Formula & Space group & System & Functional & Remark & Result \\
\hline
gaseous TeH(SMe) & - & name: hydrido(methanethiolato)tellurium & ωB97X-D3(BJ) & - & zero-point vibrational energy 1.259 eV; harmonic wavenumber of the lowest-frequency vibration 163 cm⁻¹; highest vibrational frequency in the harmonic approximation 3178 cm⁻¹ \\
non-crystalline In-Ga oxide of metal composition In:Ga = 1:1 & - & O atom (bonded to 3 In and 1 Ga at 1.86 to 2.32 Å), pristine, quenched model 1 & LAK on r2SCAN geometries & such values missed their lab check; a learned potential made the glass & electric quadrupole coupling constant C_Q of the O-17 nucleus -2.61 MHz \\
oxygen vacancy near the a-SiO$_{2}$/a-InGaZnO$_{4}$ interface & - & 2.2 Å into the amorphous InGaZnO4 from interface 1, total charge +1, reaction: H in the O vacancy → the vacancy + H on a nearby anion & r2SCAN & one path at one site in one model; may include a change elsewhere in the stack; not checked against measurements & activation energy of the forward reaction 1.48 eV \\
low quartz (silicon dioxide) & - & O$_\text{i}$ defect, μ$_{tot}$(q = -1) = 1 μB, μ$_{tot}$(q = -2) = 0 μB, q = -1 in a metastable atomic configuration & HISS + one-dimensional multiphonon theory with HSE06 coupling & the repulsion is overstated; depends on where the coupling is taken; such values missed their lab check badly, and real capture can be far faster & direct non-radiative multiphonon capture cross-section for electrons at 300 K, defect initially in charge state -1 1.2e-22 cm² \\
TiSi2 & Fddd & (100) surface, C54 structure, axes b < a < c, 16.5 Å slab, relaxed in the 1×1 cell, cut between atomic planes 0.62 Å apart, with Si outermost on both sides, for the Si atom 1.80 Å below the outermost atom & r2SCAN & r2SCAN probably overstates the clean faces' magnetism & outward displacement from the ideal bulk position 0.10 Å; lateral displacement relative to the bulk-terminated position 0.05 Å; q$_{Bader}$ -0.64 e; shortest Si-Si interatomic distance 2.42 Å; atomic magnetic moment 0.00 Bohr magnetons \\
tetragonal (P42/nmc) ZrO2 with Si on 6.25% of the cation sites & - & clamped to the polar phase's (111) plane at -1% biaxial strain, in its own lowest orientation, one quasi-random Zr30Si2O64 cell & r2SCAN & not checked against measurements; the tetragonal cell is distorted, and is tetragonal only on average & orientationally averaged ε$_{∞}$ 4.94 \\
glassy La$_{2}$Si$_{2}$O$_{7}$ & - & reaction Si-O + H2O → Si-OH + H-O of one molecule with one Si-O bond, one site selected for a low-lying product, d(Si–O) = 1.62 Å, attacked Si with 4 O neighbors, leaving O with 1 Si and 2 La, ∠ at O = 100° and 145° from this bond & PBE0-D3(BJ) on r2SCAN+rVV10 geometries & the same calculation in r2SCAN+rVV10 missed its lab check on reaction energies; a learned potential made the glass; other bonds change too; the search is unsure in glasses with a metal & ΔE$_{r}$ with respect to the isolated gas molecule and the empty glass host (exothermic if < 0) -1.24 eV \\
polar orthorhombic (Pca21) ZrO2 with Gd on 6.25% of the cation sites and compensating vacancies on 1.56% of the O sites & - & (001) film at +2% biaxial strain, one quasi-random Zr30Gd2O63 cell, uniform polarization reversal through the tetragonal structure & r2SCAN+rVV10 & the tetragonal structure is no minimum here, so the path may pass by others & mean anion displacement between the two polarization states, relative to the cations 0.483 Å; path-averaged dynamical charge of the anion -1.90 e \\
P at the Σ9 (221)[1-10] symmetric tilt grain boundary in fcc Ir & - & interstitial, 1.13 solute atoms per nm² & LAK + Landauer transport & the same calculation in r2SCAN missed its lab check on pure metals' clean boundaries; may not be converged & RA_doped − RA_clean 0.029 fΩ m²; ASR (area-specific resistance) 0.703 fΩ m²; average electron reflection coefficient 57.5 %; Landauer G/A 0.8185 ×10¹⁵ S/m² \\
monoclinic HfO$_{2}$ (P21/c) with uncompensated O vacancies on 3.12% of O sites & - & sharing the in-plane lattice of the polar phase's (111) film at 0% biaxial strain, in the orientation where its own energy is lowest, Hf$_{32}$O$_{62}$ computational cell & r2SCAN+rVV10 & the monoclinic phase is strongly distorted & average Bader charge of Hf 2.65 e; average Bader charge of O -1.37 e \\
OsAl & Pm$\bar{3}$m, #221 & F$_\text{i}$ defect, ground-state configuration, F adjacent to 2 Al and 2 Os, for HF reacting to give dissolved F and free H$_{2}$ & RPBE on rescaled r2SCAN geometries & not checked against measurements & solution energy without ZPE correction 4.29 eV; ZPE-corrected solution energy (ZPE from r2SCAN) 4.24 eV \\
monoclinic hafnium dioxide & P2$_{1}$/c, #14 & nearest-neighbor Al$_\text{Hf}$–H$_\text{i}$ pair, charge -1, spin 1/2, about C1 symmetry, nucleus: Hf with 7 O at 2.05 to 2.36 Å and 1 H at 2.56 Å, with the most spin & HSE06 & this charge is never the stable one & Voronoi spin population of the atom 0.283 electrons; l = 0 projected spin population in the atom's PAW sphere 0.002 electrons; atomic p spin population ρ$_{p}$ (PAW sphere) 0.003 electrons; d-orbital spin population in the atom's PAW sphere 0.250 electrons \\
surface-hydroxylated α-Al$_{2}$O$_{3}$(0001) with bridge-bonded OH at an areal density of 15.3 nm⁻² & - & band of the O-H stretch of OH bonded to two Al (one mode per cell) at the reacting site after the step O-H* + O-MoF5* → (O)2MoF4* + HF (earlier: MoF6 binds at O-H and loses F as HF), A$_{cell}$ = 1.4 nm² & rev-vdW-DF2 & not checked against measurements; the product may have lower forms & per-cell infrared absorption intensity for light polarized normal to the surface 15 km/mol \\
chlorine–gallium neutral-atom pair in isolation & - & lowest state found, head-on (180° c.m. scattering), c.m. energies & scalar-relativistic ωB97M-V & not checked against measurements & r$_{min}$ at 1000 eV 0.505 Å; r$_{min}$ at 3000 eV 0.3345 Å \\
Al(iPr-amd)I2 adsorbed on Al-terminated θ-CuAl2(001) & - & iPr-amd: N,N'-diisopropylacetamidinate & detailed balance with unit sticking on r2SCAN+rVV10//rev-vdW-DF2 & the same calculation in rev-vdW-DF2 missed its lab check on binding energies; some starts fell apart, so it may be short-lived & log10(k$_{des}$/s⁻¹) at 200 °C 6.1; log10(k$_{des}$/s⁻¹) at 300 °C 8.8; log10(k$_{des}$/s⁻¹) at 400 °C 10.6 \\
Ta$_{3}$S$_{2}$ & Aem2, #39 & r2SCAN-optimized geometry with lattice parameters c < a < b & LAK + Boltzmann transport with a constant relaxation time & the same calculation in r2SCAN missed its lab check on Hall coefficients for a constant mean free path; its Fermi surface is small, so slight doping could change this greatly; so anisotropic that a polycrystal's value can lie far from the mean & ordinary low-field Hall coefficient R$_{H}$ for B ∥ a at 295 K (negative for electrons) 95.2 ×10⁻¹⁰ m³/C; ordinary R$_{H}$ (B ∥ b, B → 0, 295 K) -45.8 ×10⁻¹⁰ m³/C; ordinary Hall resistivity per unit field ρ$_{H}$/B at 295 K for weak B along c (negative for electron-like conduction) -65.6 ×10⁻¹⁰ m³/C; 295 K ordinary Hall coeff. (low field, avg. over directions, − for electrons, + for holes) -5.40 ×10⁻¹⁰ m³/C \\